{"formula": "amorphous Ga-Zn-O with Ga:Zn = 1:2", "case": "Zn atom (neighbours O at 1.92, 1.95, 2.04 and 2.23 Å; nearest metal Zn at 2.87 Å; 5.14 Å from the defect) at an O vacancy holding one H (charge 0; as H on metal; the missing O was bonded to 1 Ga and 3 Zn; nearest metals Ga at 1.7 Å, Zn at 2.0 Å, Zn at 2.8 Å, Zn at 3.1 Å and Ga at 3.5 Å)", "xc": "HSE06 on r²SCAN geometries", "remark": "a learned potential made the glass; the structure isn't a minimum in HSE06; it may ionize in a larger cell; this form is never the stable one in HSE06", "spin-up minus spin-down s-electron count in the atomic PAW sphere [electrons]": 0.010, "p component of the local spin magnetization in the PAW sphere [electrons]": 0.008, "d-projected spin population within the atomic PAW sphere [electrons]": 0.003}
{"formula": "amorphous Ga-Zn-O with Ga:Zn = 2:1", "case": "Ga atom (neighbours O at 1.81, 1.82, 1.86 and 1.88 Å; nearest metal Ga at 2.76 Å; 7.75 Å from the defect) at an O vacancy holding one H (charge 0; as H on metal; the missing O was bonded to 2 Ga and 1 Zn; nearest metals Ga at 1.8 Å, Ga at 1.8 Å, Zn at 2.2 Å, Ga at 3.0 Å and Zn at 3.1 Å)", "xc": "HSE06 on r²SCAN geometries", "remark": "a learned potential made the glass; this form is never the stable one in HSE06", "spin-up minus spin-down s-electron count in the atomic PAW sphere [electrons]": 0.002, "p component of the local spin magnetization in the PAW sphere [electrons]": 0.001, "d-projected spin population within the atomic PAW sphere [electrons]": 0.001}
{"formula": "amorphous In-Ga-O with In:Ga = 2:1", "case": "In atom (neighbours O at 2.06, 2.25, 2.27, 2.43 and 2.48 Å; H at 2.16 Å; nearest metal Ga at 2.99 Å; 1.9 Å from the defect) with the most spin in its sphere at an O vacancy with one H 2.7 Å away (charge 0; as H on metal; the missing O was bonded to 2 In and 2 Ga; the metals nearest to the vacant site are In at 1.9 Å, Ga at 2.1 Å, In at 2.2 Å, Ga at 2.5 Å and Ga at 3.6 Å)", "xc": "HSE06 on r²SCAN geometries", "remark": "a learned potential made the glass; this form is never the stable one in HSE06", "spin-up minus spin-down s-electron count in the atomic PAW sphere [electrons]": 0.116, "p component of the local spin magnetization in the PAW sphere [electrons]": 0.061, "d-projected spin population within the atomic PAW sphere [electrons]": 0.007}
{"formula": "amorphous Ga-Zn oxide (Ga:Zn = 1:5)", "case": "H atom (neighbours Zn at 1.64 Å (which has 2 O), Zn at 2.25 Å (4 O); nearest O at 2.83 and 2.85 Å) at an O vacancy holding one H (charge 0; as H on metal; the missing O was bonded to 4 Zn; nearest metals Zn at 1.9 Å, Zn at 2.0 Å, Zn at 2.1 Å, Zn at 2.4 Å and Zn at 3.6 Å)", "xc": "HSE06 on r²SCAN geometries", "remark": "a learned potential made the glass; this form is never the stable one in HSE06", "spin-up minus spin-down s-electron count in the atomic PAW sphere [electrons]": 0.019}